First-principles data

3-atom Mo cluster on TiN(111), with a full layer of O in the places of the next N, and H on one O in three, most stable structure located, not reacted with the substrate
functional: RPBE
remark: the same calculation in r2SCAN+rVV10 missed its lab check; rests on an intact structure that is metastable against reacting with the surface; an idealized termination; the flat form isn't level
average adatom–adatom binding energy per atom of the cluster, isolated-adatom reference (positive = attractive): 1.35 eV
E_detach (one atom to an isolated adatom): 1.95 eV
formation energy per atom relative to the bulk metal: 3.15 eV
E_bind per atom, free-atom reference (positive = stable): 2.50 eV

Pt2/Ru(0001), most stable structure located, not reacted with the substrate
functional: RPBE
remark: the same calculation in r2SCAN+rVV10 missed its lab check
average adatom–adatom binding energy per atom of the cluster, isolated-adatom reference (positive = attractive): 0.07 eV
E_detach (one atom to an isolated adatom): 0.14 eV
formation energy per atom relative to the bulk metal: 0.12 eV
E_bind per atom, free-atom reference (positive = stable): 4.71 eV

2-atom Ru cluster on Cl-covered Si(100)-(2×1), each dimer atom bearing one Cl, lowest-energy structure found, surface reactions included
functional: r2SCAN+rVV10
remark: this method missed its lab check; an atom lies within the surface; may include a change of the surface itself; includes the cost of raising sunken adatoms to the surface; it reacts with the surface, and a lower structure may well be missing
average adatom–adatom binding energy per atom of the cluster, isolated-adatom reference (positive = attractive): 0.43 eV

a 4-atom Nb cluster on monolayer h-BN, lowest form found, unreacted with the surface
functional: HSE06+D3(BJ)//r2SCAN+rVV10
remark: the same calculation in r2SCAN+rVV10 missed its lab check
average adatom–adatom binding energy per atom of the cluster, isolated-adatom reference (positive = attractive): 2.60 eV
E_bind per atom, free-atom reference (positive = stable): 3.51 eV
fragmentation energy into adsorbed clusters of 2 and 2 atoms: 4.29 eV